Calculated properties

According to r2SCAN, S_(Ge,Si) at the CoSi2(001)/Si0.5Ge0.5(001) interface (0.81×10¹⁴ atoms/cm²) (remark: another sort of site lies lower; a nearly equal site gives another shift; the Fermi level reaches a band edge; an idealized interface; this method failed its lab check) has a dopant-induced shift of the electron Schottky barrier of -0.19 eV.